Calculated properties

Within r²SCAN+SOC, B20 AlPt (P2_13) is found to have a density of states N(E) averaged over approximately EF ± 0.4 eV of 0.214 states/eV per atom.
Within DFT-LDA, Al3Cu2Ir (P4/mmm) is found to have a density of states N(E) averaged over approximately EF ± 0.4 eV of 0.319 states/eV per atom.
Within hybrid DFT (HSE06), a cadmium substitutional on silver (Cd_Ag) in GaAg2Ba4 (R-3m) (on 1 of 8 sublattice sites) is found to have a density of states N(E) averaged over approximately EF ± 0.4 eV of 0.657 states/eV per atom.
Within DFT (r2SCAN), RhScAs (Pnma) is found to have a density of states N(E) averaged over approximately EF ± 0.4 eV of 0.578 states/eV per atom.
Hf3S (I-4) was studied in DFT (r2SCAN), where its density of states N(E) averaged over approximately EF ± 0.4 eV equals 0.611 states/eV per atom.
Within r²SCAN+rVV10, NiFe2W (P4/mmm) is found to have a density of states N(E) averaged over approximately EF ± 0.4 eV of 0.652 states/eV per atom, a spin polarization near the Fermi level of -8.39 % and a highest spin moment of any atom of 1.723 Bohr magnetons.
A neutral platinum-site vacancy (V_Pt) (site 3 of 4) in NiPt9Ta2 (P4/mmm) (supercell of 24 atoms) was studied in DFT (r2SCAN), where its density of states N(E) averaged over approximately EF ± 0.4 eV equals 0.493 states/eV per atom, its spin polarization near the Fermi level equals -27.64 %, its total spin moment ms of the cell equals 2.964 Bohr magnetons and its highest spin moment of any atom equals 1.141 Bohr magnetons.
Within hybrid DFT (HSE06), a lanthanum substitutional on yttrium (La_Y) (3-fold site) in Y2PTe (R3m) (on 1 of 14 sublattice sites) is found to have a density of states N(E) averaged over approximately EF ± 0.4 eV of 0.381 states/eV per atom.
Within DFT (PBEsol), PtPdSi2 (Pmn2_1) is found to have a density of states N(E) averaged over approximately EF ± 0.4 eV of 0.262 states/eV per atom, a G_VRH of 75.36 GPa, a VRH-averaged elastic modulus E of 198.9 GPa, a max. Γ phonon freq. (computed cell) of 402.0 cm-1, a ΔE_mix vs. Pnma PtSi and Pnma PdSi of -10.41 meV atom⁻¹ and a VRH Poisson's ratio of 0.320.
A manganese substitutional on cobalt (Mn_Co) (site 3 of 4) in FeCo (P4mm) (on 1 of 16 sublattice sites) was studied in DFT (r2SCAN), where its density of states N(E) averaged over approximately EF ± 0.4 eV equals 0.457 states/eV per atom, its spin polarization near the Fermi level equals -40.60 %, its total spin moment ms of the cell equals 74.83 Bohr magnetons and its highest spin moment of any atom equals 2.888 Bohr magnetons.
Within vdW-DF2, Al6Au2Ba2Si3 (I4mm) is found to have a density of states N(E) averaged over approximately EF ± 0.4 eV of 0.324 states/eV per atom.
VNb8Be6 (Pm) (pair in the far arrangement) was studied in HISS, where its density of states N(E) averaged over approximately EF ± 0.4 eV equals 0.737 states/eV per atom.
WYO4 (Cmmm) was studied in MS-PBEl, where its density of states N(E) averaged over approximately EF ± 0.4 eV equals 0.393 states/eV per atom.
Within hybrid DFT (HSE06), a neutral Mg vacancy (site 4 of 4) in Sr2Mg5In3 (P-4m2) (30-atom cell) is found to have a density of states N(E) averaged over approximately EF ± 0.4 eV of 0.422 states/eV per atom.
Neutral antisite copper on the aluminum sublattice (Cu_Al) in AlCuRh2 (P4/mmm) (supercell of 32 atoms) was studied in BEEF-vdW, where its density of states N(E) averaged over approximately EF ± 0.4 eV equals 0.910 states/eV per atom.
As substituting for O in CdO (Fm-3m) (1 in 16) was studied in BLYP, where its density of states N(E) averaged over approximately EF ± 0.4 eV equals 0.241 states/eV per atom.
Within HSEsol, Yb9Si13Ge2 (R3) (pair in the far arrangement) (remark: doubtful) is found to have a density of states N(E) averaged over approximately EF ± 0.4 eV of 0.380 states/eV per atom.
Within HSEsol, a neutral iridium-site vacancy (V_Ir) in IrBa (P6_3/mmc) (supercell of 32 atoms) (remark: doubtful) is found to have a density of states N(E) averaged over approximately EF ± 0.4 eV of 0.527 states/eV per atom.
A neutral palladium-site vacancy (V_Pd) (next to 8 Pt and 4 Ru) in Pd3Pt4Ru (I4/mmm) (supercell of 32 atoms) was studied in DFT (r2SCAN), where its density of states N(E) averaged over approximately EF ± 0.4 eV equals 1.300 states/eV per atom.
Within DFT (r2SCAN), an aluminum substitutional on cobalt (Al_Co) in Co4RuNb (F-43m) (on 1 of 16 sublattice sites) is found to have a density of states N(E) averaged over approximately EF ± 0.4 eV of 0.923 states/eV per atom, a spin polarization near the Fermi level of -48.36 %, a total spin moment ms of the cell of 27.69 Bohr magnetons and a highest spin moment of any atom of 1.898 Bohr magnetons.
Ti substituting for Al in V3Al (Pm-3n) (1 in 8) was studied in DFT (r2SCAN), where its density of states N(E) averaged over approximately EF ± 0.4 eV equals 1.192 states/eV per atom, its spin polarization near the Fermi level equals -10.62 % and its highest spin moment of any atom equals 0.416 Bohr magnetons.
A hydrogen substitutional on oxygen (H_O) (next to 4 Y) in pyrochlore Mo2Y2O7 (on 1 of 28 sublattice sites) was studied in DFT (r2SCAN), where its density of states N(E) averaged over approximately EF ± 0.4 eV equals 0.231 states/eV per atom, its spin polarization near the Fermi level equals 99.89 %, its total spin moment ms of the cell equals 17 Bohr magnetons and its highest spin moment of any atom equals 1.398 Bohr magnetons.
Ta substituting for Ti (next to 2 Au, 6 Ga and 4 Ti) in Ti6AuGa5 (Immm) (1 in 18) was studied in DFT (PBEsol), where its density of states N(E) averaged over approximately EF ± 0.4 eV equals 0.795 states/eV per atom.
Neutral antisite gallium on the selenium sublattice (Ga_Se) in GaCr2Se4 (Fd-3m) (supercell of 28 atoms) was studied in DFT-LDA, where its density of states N(E) averaged over approximately EF ± 0.4 eV equals 0.395 states/eV per atom, its spin polarization near the Fermi level equals 33.19 %, its total spin moment ms of the cell equals 27.22 Bohr magnetons and its highest spin moment of any atom equals 3.295 Bohr magnetons.